Calculated properties

In at the coincidence interface of Rh(111) with O-terminated α-quartz SiO2(0001), one solute atom per 0.81 nm², matched at 13:4 surface cells, rotated by 13.9°, SiO2 strained by -1.5% and -1.5% by DFT-PBEsol (remark: the same calculation in r2SCAN missed its lab check; an idealized interface, with no sites tried inside the SiO2; the fracture surfaces are metastable; the bare oxygen-rich face may have a lower form) -> change in Griffith work of interfacial separation per solute atom (Rice-Wang, negative if embrittling), solute on the rhodium fracture surface -1.29 eV
fluorinated m-HfO₂(001) with 7.6 bridging F/nm², F atom (in F3Si; bonded to Si, and to Hf of the surface) of reacted SiF4 (split into F3Si (on Hf and O) and F (on Hf)), at a coverage of 0.95/nm² by r2SCAN ΔSCF on r2SCAN+rVV10 geometries (remark: its lab check passed, but had no case like this; one of several forms of this termination; the surface is metastable, as it has a lower form; other products may be lower) -> F 1s core ionization energy (relative to the vacuum level of the surface with no adsorbate, calibrated using one experimental peak) 693.76 eV
wurtzite BeO [P63mc], interstitial Ag by DFT-r2SCAN (remark: the guest may have taken a host atom's site) -> nearest-neighbour Ag–O distance, charge state 0 2.02 angstrom, nearest-neighbour Ag–O distance, charge state -1 2.02 angstrom
the gas-phase insertion IrCl3 + SiCl2 → Ir(SiCl3)Cl2 by ωB97X-D3(BJ) -> entropy of reaction at 298 K and 1 bar -181.8 J/(mol K), vibrational zero-point term in Δ_rH 6.8 kJ mol⁻¹
Si0.5Ge0.5(100)-(2×1), with one H on each dimer atom, gain peak (mostly the symmetric C-H stretch of CH2 bonded to C and N) in the infrared difference spectrum (after less before, reacting groups only, field normal to the surface, 20 cm-1 line width) of the step Si-H* + Hf(NEtMe)4 → Si-Hf(NEtMe)3* + HNEtMe, 1.2 nm² cell by r2SCAN+rVV10 (remark: not checked against measurements; one random arrangement of the alloy; the product may have lower forms) -> integrated absorption intensity A gained per cell, as for one IR line of equal height 16 km/mol
AuAl2 [Fm-3m], free-standing 1.04 nm thick (111) film, 9 atomic layers, both faces Al-terminated and cut 0.87 Å above the next Au layer, 300 K, current along [10-1] by RPBE on rescaled r2SCAN geometries (remark: not checked against measurements) -> conductance per unit width in the ballistic limit 9.28 G₀/nm, area-specific ballistic conductance G_bal/A 0.682 ×10¹⁵ S/m², (G_bal/A)/(G_bal/A)_bulk 0.976, conductivity relative to bulk at the same constant relaxation time 0.638
Zn₂SnO₄ (P₄₁₂₂) with Sb/(Sb+Zn) = 3.12% (7.7×10²⁰ cm⁻³), neutral impurity under periodic boundary conditions, site surrounded by 4 O, site-symmetry group 2, cell held at the undoped r2SCAN lattice, without spin-orbit coupling by DFT-r2SCAN (remark: not checked against measurements) -> v_doped/v_undoped (band velocity at the Fermi surface, supercell folding corrected) 0.90, fraction of spectral weight remaining in the unfolded band at the Fermi surface (FS) 86 %, fraction of the band's weight on antimony at the Fermi surface 2.8 %, projection of the pristine host band onto the atom the dopant replaces, at the Fermi surface 1.0 %
abstraction reaction NH₂ + Sb(N(CH₃)₂)3 → Sb(CH₃NCH₂)(N(CH₃)₂)2 + NH₃ (gas phase) by PW6B95-D3(BJ)//ωB97X-D3(BJ) -> enthalpy of reaction at 298 K -75.7 kJ mol⁻¹
amorphous phase of In-Ga-Zn-O with 3:2:1 cation stoichiometry, Ga atom (with a share of the trapped electrons; neighbours O at 1.85, 1.88 and 1.98 Å; nearest metal In at 2.88 Å; 1.82 Å from the defect) at an O vacancy (charge 0; the missing O was bonded to 1 In and 2 Ga; nearest metals In at 1.7 Å, Ga at 1.8 Å, Ga at 2.6 Å, Ga at 3.1 Å and In at 3.8 Å) by DFT-r2SCAN (remark: such values missed their lab check; a learned potential made the glass) -> NQCC C_Q for Ga-71 23.8 MHz, quadrupolar asymmetry parameter η_Q 0.75
gaseous Te(SH), name: (sulfanyl)tellurium by binary-encounter-Bethe (BEB) theory on G0W0 levels//ωB97X-D3(BJ) (remark: not checked against measurements) -> electron energy E_max at peak ionization cross section 53 eV
amorphous phase of In-Ga-Zn-O with 2:1:3 cation stoichiometry, O atom (bonded to 1 Ga and 2 Zn; 1.79 Å from the defect) at interstitial H (charge -1; as a hydroxyl; nearest metals Zn at 2.4 Å, Ga at 2.4 Å, Zn at 2.4 Å, Zn at 2.7 Å and Ga at 3.1 Å) by DFT-r2SCAN (remark: such values missed their lab check; a learned potential made the glass; it may ionize in a larger cell; metals trap two of the electrons, and in HSE06 such forms are almost never as stable as charge +1) -> nuclear quadrupole coupling constant C_Q of ¹⁷O 3.23 MHz, quadrupolar asymmetry parameter η_Q 0.61
dissociation of adsorbed CH₃CH(CH₃)OH into CH₃CH(CH₂)OH* and H* on Ru(0001) bearing 1.3 2,3-dimethyl-1,3-butadiene per nm², 1.59 nm² cell, dmbd: 2,3-dimethylbutadiene by harmonic transition-state theory on RPBE//rev-vdW-DF2 (remark: any barrier to entering the layer is left out; may be too fast, as any rise to the separated fragments isn't counted) -> log10 of the reactive sticking probability at 300 °C, assuming no blocking by the layer -14.7
isolated (0001)-oriented La₂O₃ film with 4 cation layers, taken from the hexagonal P-3m1 structure, each face with 3 O swapped for NH per 53 Å² cell, 2 × 2 lateral supercell, indexing cell 3.9 × 3.9 × 6.1 Å by HSE06 on r2SCAN+rVV10 geometries (remark: this method missed its lab check; sensitive to the arrangement of H; the k-mesh can miss a band edge) -> ionisation energy from the bulk band edge (mean of both faces) 6.11 eV
NbN [P6̄m2], Zn diffusing by the vacancy mechanism, Nb-substitutional, in a pair with V_Nb, rich limits at Δμ_i = 0 or zero vacancy formation energy, whichever is reached first, without other compounds by DFT-r2SCAN (remark: this method missed its lab check; diffusion in real samples may be far faster) -> activation energy of diffusion with equilibrium vacancies, Nb-rich 5.45 eV, activation energy of diffusion with equilibrium vacancies, N-rich 2.79 eV
gas-phase protonolysis TS for Zr(OH)₃Cl + H₂O → Zr(OH)₄ + HCl, on the singlet surface by ωB97X-D3(BJ) -> breaking Zr–Cl bond length 3.01 angstrom, Mayer bond order of the breaking Zr–Cl bond 0.28, breaking H–O bond length 1.43 angstrom, Mayer bond order of the breaking H–O bond 0.20, d(Zr–O) of the forming bond 2.05 angstrom, Mayer bond order of the forming Zr-O bond 0.67
clean (001) surface of germanium with 2×1 periodicity, reaction GeH3SiH3(g) → GeH3* + SiH3* (dissociative adsorption; the two halves go to facing atoms of two dimer rows) at whichever two nearby dimer atoms give the lowest path (bare Ge and bare Ge), 2.56 nm² surface cell by transition-state theory on rev-vdW-DF2//r2SCAN+rVV10 (remark: r2SCAN+rVV10 missed its lab check on barriers) -> decadic logarithm of the rate per available site in 1/s, from the gas phase over the barrier, at 1 Torr and 300 °C -0.1, decadic logarithm of the rate per available site in 1/s, from the gas phase over the barrier, at 1 Torr and 400 °C 0.1, decadic logarithm of the rate per available site in 1/s, from the gas phase over the barrier, at 1 Torr and 500 °C 0.3, log₁₀ of the first-order rate constant for reaction from the adsorbed state, in s⁻¹, at 300 °C 7.0, log₁₀ of the first-order rate constant for reaction from the adsorbed state, in s⁻¹, at 400 °C 7.8, log₁₀ of the first-order rate constant for reaction from the adsorbed state, in s⁻¹, at 500 °C 8.4
a shorted capacitor of polar (Pca21) Hf0.5Zr0.5O2 (001) between Ta(001) electrodes, 8 cation planes thick, ordered alloy, bcc Ta strained to fit the film, abrupt single-domain model, polarization counted from cubic fluorite by PBEsol on r2SCAN+rVV10 geometries (remark: the same calculation in r2SCAN+rVV10 missed its lab check; includes any change in the interface's bonding) -> electron barrier change ΔΦ_n upon polarization switching (away from the electrode minus toward it) 0.27 eV
HfO₂/SiO₂ gate stack on Si₀.₇₅Ge₀.₂₅(001) biaxially strained to Si, Si dangling bond (backed by two Si and one Ge) with added Cl (charge 0; 0.5 Å into the amorphous SiO2 from the Si0.75Ge0.25/SiO2 interface at the channel's upper face; nearest its centre are Cl at 1.0 Å, Si at 1.0 Å and Si at 2.9 Å) in a stack by PBEsol on HSE06 geometries (remark: atoms' shifts narrowly missed their lab check; one small model of the interface; the alloy is an ordered stand-in) -> Si 2p ΔBE due to the defect (initial state, single atom, r = 1.0 Å from the defect centre) 0.69 eV, defect-induced Si 2p BE shift without final-state effects (mean of 2 atoms 2.9 Å from the defect center) -0.01 eV, Ge 2p ΔBE due to the defect (initial state, single atom, r = 3.0 Å from the defect centre) 0.01 eV, O 1s ΔBE due to the defect (initial state, single atom, r = 3.4 Å from the defect centre) 0.02 eV, Si 2p ΔBE due to the defect (initial state, single atom, r = 3.9 Å from the defect centre) 0.03 eV, O 1s ΔBE due to the defect (initial state, single atom, r = 3.9 Å from the defect centre) -0.02 eV
monoclinic ZrO2 [P21/c], Nb on Zr's site next to a vacancy of O, charge 0, spin 1/2, on the O site with 4 Zr at a mean 2.21 Å, about C1 symmetry, nucleus: Nb with 6 O at 2.04 to 2.26 Å, part of the defect and with the most spin by DFT-HSE06 (remark: transition-metal guests' couplings missed their lab check; much of the isotropic part may be the PAW potential's error; the PAW potential put a test molecule's isotropic part far off; the orbital term is left out, and may be large) -> smallest-magnitude ⁹³Nb A-tensor eigenvalue -59.9 MHz, ⁹³Nb HFC principal value (middle in magnitude) -99.6 MHz, ⁹³Nb principal hyperfine coupling constant of largest magnitude -351 MHz, core-polarisation contribution to A_iso(⁹³Nb) -45.3 MHz
the aqueous cleavage of the Si-N bond of Si(NHSiH3)(NH2)2-NH2 (a cluster model of silicon nitride) by HF with HCl, 3 further explicit waters, etchant at 1 mol/L, its parts already together, associative path by ωB97M-V/SMD//B3LYP-D4 (remark: this method missed its lab check) -> electronic energy ΔE of the fourth reaction intermediate (adduct) referenced to infinitely separated reactants -173.3 kJ mol⁻¹, ΔE(TS3) vs. separated reactants (2 H transfers) -155.2 kJ mol⁻¹, ΔE_el(INT5, adduct) vs. separated reactants -182.6 kJ mol⁻¹, electronic energy of the fourth transition state relative to the separated reactants (Si-F forms) -170.4 kJ/mol, electronic energy of the sixth intermediate relative to the separated reactants (adduct) -249.6 kJ/mol, electronic energy ΔE of transition state 5 (Si–N scission) with respect to the free reactants -205.7 kJ mol⁻¹
TiSi₂ [Cmcm], S bound to the Si vacancy, lowest-energy Si site by r2SCAN+rVV10 on rescaled r2SCAN geometries (remark: not checked against measurements; includes the vacancy's move to another kind of site) -> log₁₀(N_vac/N_host) for a trapped S fraction of 0.5 at T = 100 °C -65.9, log₁₀(N_vac/N_host) for a trapped S fraction of 0.5 at T = 400 °C -36.7, log₁₀(N_vac/N_host) for a trapped S fraction of 0.5 at T = 800 °C -23.2
AlH(CH3) adsorbed on Al-terminated θ-CuAl2(001) precovered with 1.1 iPr-amd per nm², 1.83 nm² cell, iPr-amd: N,N'-diisopropylacetamidinate by r2SCAN+rVV10//rev-vdW-DF2 (remark: the same calculation in rev-vdW-DF2 missed its lab check on clean surfaces) -> formation energy referenced to solid aluminum and CH₄ gas 0.03 eV
N_O point defect close to the interface of amorphous HfO₂ on amorphous InGaZn₄O₇, a-InGaZn₄O₇ side of interface 1, d = 6.7 Å by TASK (remark: one site in one model; the glass itself may hold the carrier; includes a wider rearrangement of the stack; an unsure charge correction; its depth differs with its charge; the same calculation in HSE06 missed its lab check) -> E(+5/-1) − E_V, with E_V of amorphous InGaZn₄O₇ 0.82 eV
cubic Sc2O3 [Ia-3], Mg on Sc's site next to N on O's site, charge +3, C1 symmetry, local vibrational mode: the highest of 2, mainly a stretch of O-N by HSE06 at r2SCAN's lattice (remark: its lab check passed, but had no case like this) -> harmonic wavenumber 1208 cm-1